Calculated properties

- HfZrO4 (P21), Li interstitial, alloy with ordered site occupancies: DFT-HSE06 shortest Li–O separation, defect charge +1 1.77 angstrom, shortest Li–O separation, defect charge 0 1.78 angstrom
- clean bixbyite In2O3(111) surface, surface In atom (bonded to 5 O, and to N of the adsorbate; 1.2 Å below the adsorbate-free surface's top heavy atom) beside intact adsorbed pyridine, coverage 0.56 × 10¹⁴ cm⁻²: r²SCAN ΔSCF on r²SCAN+rVV10 geometries (remark: its calibration, in a metal, may not carry over) In 3d5/2 core-level binding energy (CLBE, from the surface's pre-adsorption vacuum level, aligned to one measured peak) 449.59 eV
- Si0.5Ge0.5(100)-(2×1), with one Cl on each dimer atom, one impact of a neutral 35 eV Ar atom, incident along the normal, aimed at a point 0.1 Å from the highest atom, which is Cl, on a line that passes 0.10 Å from Cl 2.0 Å above the top and 0.75 Å from Ge at the top, slab at 0 K: r²SCAN molecular dynamics (remark: not checked against measurements; one trajectory, not a mean) final translational energy E_f of scattered Ar 1.54 eV, kinetic energy of reflected argon normalised to its impact energy (E/E_0) 4.4 %, off-normal exit angle of the reflected Ar projectile 34 °, deflection angle of the reflected Ar from its incoming direction 146 °
- CaF2 (Fm-3m), pair made of Y replacing Ca and a missing Ca atom, lowest-energy configuration for each charge state: DFT-HSE06 (remark: not checked against measurements) V_rel (q = 0) 6.2 Å³
- uncovered (111) face of gold, band of the rock of CH3 bonded to Si (mixed with the antisymmetric Si-C stretch of CH3 bonded to Si; the 3rd highest in wavenumber of 3 such; 2 modes per cell) at the reacting site after the step SiMe3(NMe2) → SiMe3* + NMe2*, 1.2 nm² supercell: rev-vdW-DF2 (remark: such values missed their lab check in r2SCAN+rVV10; the real surface's full reconstruction is left out; the product may have lower forms) intensity-weighted mean harmonic frequency 664 1/cm
- gaseous GaMe3(NHMe2), name: (dimethylamine)trimethylgallium: binary-encounter-Bethe (BEB) theory on Hartree-Fock orbitals with an ωB97M-V threshold (remark: this method missed its lab check) peak electron-impact TICS 20.4 Å²
- amorphous Ga-Zn-O with Ga:Zn = 1:5, O atom (bonded to 4 Zn at 1.94 to 2.30 Å), defect-free quenched configuration #3: DFT-r2SCAN (remark: such values missed their lab check; a learned potential made the glass) ¹⁷O quadrupolar coupling constant C_Q 1.95 MHz, EFG asymmetry parameter η 0.88
- diamond cubic Si (Fd-3m), pair made of substitutional N and the O interstitial, N↑ − N↓ equivalent to 0 μB at q = +1 and 1 μB at q = 0: HISS (remark: such values missed their lab check) vertical optical emission energy, conduction band to defect, charge +1 before capture 0.25 eV, vertical photoionization energy for electron emission from charge state 0 1.34 eV, vertical optical emission energy, defect to valence band, charge 0 before capture 0.08 eV, vertical optical ionization energy, hole to the valence band, initial charge state +1 1.17 eV
- the aqueous cleavage of the Si-Sb bond of SiF3-SbH2 (a cluster model of antimony-doped silicon) by HF, 3 further explicit waters, etchant at 1 mol/L, associative path: ωB97M-V/C-PCM//B3LYP-D4 (remark: this method missed its lab check) Gibbs free energy barrier at 25 °C (largest rise from the reactants or any preceding minimum) 67.9 kJ mol⁻¹, log₁₀(k_TST/s⁻¹) per bond (25 °C, [etchant] = 1 M) 0.9
- amorphous TiSi2O6, reaction Si-O + H2O → Si-OH + H-O of one molecule with one Si-O bond, at one 1.61 Å bond picked as typical, with the attacked Si bonded to 4 O, and the leaving O to 2 Si at an angle of 134° to the bond: r²SCAN+rVV10 (remark: a learned potential made the glass; other bonds change too; the attacked bond doesn't fully break; counted from a lower form of the glass) reaction-energy zero-point correction ΔZPE (free gas and pristine glass as reference) 0.13 eV
- unpassivated a-InGaZnO4, recoil ejection of Zn from the surface, 11.84 eV primary knock-on atom Zn, 1.55 Å deeper than the outermost atom, 3 Zn–O bonds to the slab, directed along the normal toward vacuum, 1.16 nm² cell, 0 K, one simulation: r²SCAN molecular dynamics (remark: a learned potential made the glass) Zn rise (t = 83.82 fs) 3.50 angstrom, Zn rise (t = 104.82 fs) 4.01 angstrom, Zn rise (t = 128.82 fs) 4.54 angstrom
- monoclinic HfO2, pair made of Ti replacing Hf and Zr replacing Hf, -1 charge state, S = 1/2, symmetry close to C1: PBEsol on HSE06 geometries total spin population on the Hf atoms 0.06 electrons, total spin population on the O atoms 0.11 electrons, total spin population on the Ti atoms 0.82 electrons, total spin population on the Zr atoms 0.01 electrons
- amorphous In-Ga-Zn-O (In:Ga:Zn = 1:1:2), O atom (bonded to 1 In and 2 Ga; 3.37 Å from the defect) at an O vacancy holding one H (charge +1; as H on metal; the missing O was bonded to 2 Ga and 1 Zn; nearest metals Ga at 1.8 Å, Zn at 2.2 Å, Ga at 2.9 Å, Zn at 3.1 Å and Zn at 3.2 Å): DFT-r2SCAN (remark: such values missed their lab check; a learned potential made the glass; includes a lasting rearrangement of the glass) ¹⁷O quadrupolar coupling constant C_Q 6.67 MHz, EFG asymmetry parameter η 0.21
- rock salt-type Al0.75Sc0.25N:Mg,Zr (2.08% Mg, 2.08% Zr, relative to all cations), zero pressure, one Al34Sc12ZrMgN48 SQS: r²SCAN+rVV10 (remark: not checked against measurements) unit-cell edge length a 4.191 angstrom
- sapphire (Al2O3), pair made of Cl replacing O and Mg replacing Al, charge +1, spin 1/2, about C1 symmetry, nucleus: O with 4 Al at 1.89 to 2.08 Å, 2.37 Å from the atom with the most spin: PBEsol on HSE06 geometries (remark: this charge is never the stable one) a_iso(¹⁷O) -20.0 MHz, A_dip(¹⁷O) (A∥ = A_iso + 2A_dip) -40.4 MHz, quadrupolar coupling constant χ of oxygen-17 -2.31 MHz, spin density integrated over the atom's Voronoi cell 0.251 electrons
- polar orthorhombic (Pca21) ZrO2 with Mg on 6.25% of the cation sites and Mo on 6.25% of the cation sites, stress-free, one quasi-random Zr28Mg2Mo2O64 cell, uniform polarization reversal with the polar and spacer layers swapping roles: r²SCAN+rVV10 (remark: not checked against measurements; the band's highest image may be no saddle; another path to the same state is lower) polarization switching barrier 73.0 meV per formula unit